Simulation summary

Crystal & Symmetry & Functional & Result \\
\hline
HgPtSeS & #4 & r2SCAN+rVV10 & mass density 9.68 g/cm3; formation energy with respect to competing phases 52 meV atom⁻¹; atomization energy per atom 3.50 eV per atom \\
Ac$_{2}$BiPo & #166 & r²SCAN & mass density 8.88 g/cm3; formation energy with respect to competing phases -7 meV atom⁻¹; atomization energy per atom 4.28 eV per atom; N(E$_{F}$) 0.44 per eV per atom \\
KHTe & #38 & r2SCAN+rVV10 & mass density 3.10 g/cm3; formation energy with respect to competing phases 90 meV atom⁻¹; atomization energy per atom 2.51 eV per atom \\
Li2Sm2CuAs3 & P63mc & r²SCAN & mass density 6.01 g/cm3; formation energy with respect to competing phases 25 meV atom⁻¹ \\